Calculated properties

Task: estimate the RPBE-D3//r²SCAN+rVV10 result for CF/α-Al2O3(0001) (clean surface) (molecular adsorption, coverage 0.73 nm⁻²) (remark: not checked against measurements; at best metastable, as a reacted form is lower in r2SCAN+rVV10).
Answer: adsorption energy (negative if bound) -1.48 eV

Q: What does harmonic transition-state theory on RPBE//rev-vdW-DF2 give for the reaction Sc(CH3NC(CH3)NCH2)* → Sc* + CH3NC(CH3)NCH2* on Sc/Si-terminated ScSi(010) (axes c < a < b) (remark: the program warned about an electronic state)?
A: The log10 of the forward rate constant in s⁻¹ (200 °C) is -4.0, the log10 of the forward rate constant in s⁻¹ (300 °C) is -1.1, the log10 of the forward rate constant in s⁻¹ (400 °C) is 0.9 and the log10 of the backward rate constant in s⁻¹ (300 °C, per site at unit coverages) is 8.5.

Q: What does RPBE ΔSCF on r²SCAN+rVV10 geometries give for an N atom (bonded to N) of intact adsorbed N2 on clean (100) surface of TiN (coverage 0.86 × 10¹⁴ cm⁻²) (remark: not checked against measurements)?
A: The core-level N 1s binding-energy shift (relative to N bonded to N in gaseous N2, after adding the adsorbate-free surface's work function) is -7.65 eV.

Task: estimate the ωB97X-D3(BJ) result for gaseous InH2F (name: fluorodihydridoindium).
Answer: Hirshfeld charge on the In atom 0.62 e, Hirshfeld charge on each H atom -0.12 e and Hirshfeld charge on the F atom -0.39 e

Q: What does scalar-relativistic MP2 give for an isolated system of one neutral potassium atom and one neutral indium atom (CM-frame energies, classical scattering off the repulsive wall of the lowest electronic state found) (remark: not checked against measurements)?
A: The momentum-transfer cross section (at 100 eV) is 4.52 Å², the momentum-transfer cross section (at 300 eV) is 2.64 Å², the momentum-transfer cross section (at 1000 eV) is 1.39 Å² and the momentum-transfer cross section (at 3000 eV) is 0.685 Å².

Task: estimate the r²SCAN on HSE06 geometries result for the O_i-O_i complex in 4H-silicon carbide (4H polytype, charge +1, spin 1/2, about Cs symmetry, nucleus: C with 1 O at 1.39 Å and 2 Si at 1.81 Å, with the most spin) (remark: this charge is never the stable one; in a test radical the isotropic part was over 25% off the all-electron value).
Answer: isotropic ¹³C hyperfine coupling a 165 MHz and axial ¹³C hyperfine coupling b (A∥ = a + 2b) 77.0 MHz

Task: estimate the harmonic transition-state theory on rev-vdW-DF2 result for scission of surface-bound CCHC(C)CHCCHC into surface-bound CHCCHC(C)CHC and a carbon adatom on Ru(10-11) (remark: this method missed its lab check on barriers).
Answer: log10 of the forward rate constant in s⁻¹ (200 °C) 1.0, log10 of the forward rate constant in s⁻¹ (300 °C) 3.2, log10 of the forward rate constant in s⁻¹ (400 °C) 4.7 and log10 of the backward rate constant in s⁻¹ (300 °C, per site at unit coverages) 0.2

Task: estimate the HSE result for the Al_Si-B_Si complex in alpha-quartz silicon dioxide (No. 154) (charge -1, spin 1/2, about C1 symmetry, nucleus: Si with 4 O at 1.59 to 1.63 Å, 3.24 Å from the atom with the most spin) (remark: HSE06, which gave the structure, may spread the hole too far; the isotropic part lacks core polarization).
Answer: principal ²⁹Si hyperfine value (smallest in size) 1.44 MHz, principal ²⁹Si hyperfine value (middle in size) 2.57 MHz and principal ²⁹Si hyperfine value (largest in size) 2.79 MHz

Q: What does r²SCAN ΔSCF on r²SCAN+rVV10 geometries give for a Mo atom (bonded to 2 O and 2 Cl, and to O of the surface) of intact adsorbed MoO2Cl2 on fluorinated monoclinic HfO2(001) surface with 7.6 bridging F atoms per nm² (coverage 0.95 × 10¹⁴ cm⁻²) (remark: its lab check passed, but had no case like this; one of several forms of this termination; the surface is metastable, as it has a lower form; partly dissociated, with a bond stretched by over 18%; its calibration, in a metal, may not carry over; less sure, as electrons probably drifted into a level that the hole pulls down; functionals disagree widely; less sure for a transition metal in a compound)?
A: The core-level Mo 3d5/2 binding energy (from the vacuum level of the adsorbate-free surface, calibrated to one measured line) is 238.68 eV.

Task: estimate the transition-state theory on r²SCAN+rVV10 result for the reaction Ti-O + H2 → Ti-H + H-O of one molecule with one Ti-O bond in TiO2 (amorphous) (for one 1.83 Å Ti–O bond chosen for its low-energy transition state, attacked Ti coordinated by 6 O, leaving O by 2 Ti, Ti–O–Ti angle 146°) (remark: not checked against measurements; a learned potential made the glass; other bonds change too; may be several orders of magnitude too high; the search is unsure in glasses with a metal; reducing the cations instead may be far more favourable; the attacked bond doesn't fully break; a higher saddle may lie on the way; no tunnelling or back reaction).
Answer: log10 of the rate constant in s⁻¹ (once the molecule is beside the bond, 25 °C) -1.6 and log10 of the rate per bond in s⁻¹ (in equilibrium with the gas at 1 bar, 25 °C) -14.2

Task: estimate the ωB97M-V//ωB97X-D3(BJ) result for the gas-phase ion-pair formation e⁻ + GeCl2(CO) → GeCl(CO)⁺ + Cl⁻ + e⁻ (remark: not checked against measurements).
Answer: thermochemical threshold energy at 0 K 7.43 eV

Q: What does PW6B95-D3(BJ)//ωB97X-D3(BJ) (ωB97X-V for some structures) give for the gas-phase silylation reaction WOCl4 + SiH2Cl2 → WO(SiHCl2)Cl3 + HCl (remark: not checked against measurements)?
A: The activation enthalpy at 298 K (from separated reactants, singlet path) is 134.2 kJ/mol.